Calculated properties

- monoclinic HfO2 (P21/c), Nb on Hf's site next to interstitial O, charge -1: r2SCAN meta-GGA Bader charge of O (mean over 2 atoms 4.1 Å from the defect's centre, the lower in value of 2 sorts there) -1.35 e, Bader charge of O (one atom 4.1 Å from the defect's centre, the higher in value of 2 sorts there) -1.26 e, Bader charge of O (one atom 5.0 Å from the defect's centre) -1.36 e
- unfunctionalized (0001) face of hexagonal La₂O₃, surface O atom (bonded to 2 La, and to Mo of the adsorbate; 1.0 Å above the adsorbate-free surface's top heavy atom) beside intact adsorbed MoF6, coverage 0.83 × 10¹⁴ cm⁻²: r2SCAN on r2SCAN+rVV10 geometries (remark: partly dissociated, with a bond stretched by over 18%; at best metastable, as a reacted form is lower; a bond of the surface opens) Bader charge of O (ground state) -0.95 e
- hydroxylated monoclinic ZrO₂(001) surface (7.5 bridging OH/nm²), surface O atom (bonded to 2 Zr, and to Zr of the adsorbate; 0.6 Å below the adsorbate-free surface's top heavy atom; one of 2 alike) beside the adsorbed product of the step O-H* + ZrCp(NMe2)3 → O-Zr(C5H5)(NMe2)2* + HNMe2, coverage 0.93 × 10¹⁴ cm⁻²: r2SCAN on r2SCAN+rVV10 geometries (remark: the product may have lower forms) Bader charge of O (ground state) -1.31 e, Bader charge of O (with the core hole, counting its charge) -0.81 e, range of the initial-state O 1s shifts over the like atoms (highest less lowest) 0.22 eV
- β-Ga2O3 (C2/m), Ti on Ga's site next to interstitial O, charge +1, on the Ga site with 6 O at 1.94 to 2.07 Å and the O site with 3 Ga at 1.84 to 1.94 Å, atom: O with 1 O at 1.50 Å, 1 Ti at 2.00 Å and 1 Ga at 2.08 Å, part of the defect: r2SCAN meta-GGA Bader charge of O (ground state) -0.62 e